* Sn2PbSi in R3m, no. 160, (11-20)-oriented surface, 6.7 Å thick film: PBE+SOC electron work function 4.38 eV
* HfSeTe in P3m1, no. 156, two-dimensional crystal, 1L nanosheet: PW91 electron work function 4.84 eV
* GeSSe in P2/m, no. 10, two-dimensional crystal, number of layers: 4: PBE+D3(BJ) electron work function 5.66 eV
* ordered NiSi0.5Ge0.5 in Pmc21, no. 26, (010)-oriented surface, 11.3 Å thick film: GGA-PBEsol electron work function 4.43 eV
* Ta2Te3S, sheet: HSE (remark: doubtful: this k-mesh is coarse for a metal) electron work function 5.21 eV
* MoSSe, Bi dopant on a Mo site (next to 4 S and 2 Se) in a sheet, x_Bi = 25%: r²SCAN electron work function 5.51 eV
* NiAgCu2 in P4mm, no. 99, (110)-oriented surface, 5.7 Å thick film: r²SCAN electron work function 4.70 eV
* NbTaC in P3m1, no. 156, (11-20)-oriented surface, 7.8 Å thick film: GGA-PBE electron work function 3.49 eV
* CSi7 in R3m, no. 160, (11-20)-oriented surface, 9.1 Å thick film: LDA electron work function 4.99 eV
* L10 CoPt, (110)-oriented surface, 7.5 Å thick film: GGA-PBEsol electron work function 5.22 eV
* CaF2-type nickel disilicide, (111)-oriented surface, 15.6 Å thick film: GGA-PBEsol electron work function 4.63 eV; vs measured: NiSi2 (Fm-3m): work function 5.03 eV
* HfSTe in P3m1, no. 156, two-dimensional crystal, number of layers: 4: r²SCAN (remark: doubtful) electron work function 4.69 eV
* GST124, Mg dopant on a Sb site (site 1 of 2) in a sheet, 1 out of 8: GGA-PBEsol (remark: doubtful) electron work function 4.72 eV
* C49-titanium disilicide, (001)-oriented surface, 8.9 Å thick film: GGA-PBE electron work function 4.47 eV; vs measured: TiSi2 (Fddd): work function 3.95 eV
* TiSnS2Se2, two-dimensional crystal: GGA-PBEsol electron work function 5.94 eV
* RhPt in P4/mmm, no. 123, (110)-oriented surface, 7.7 Å thick film: revPBE electron work function 5.23 eV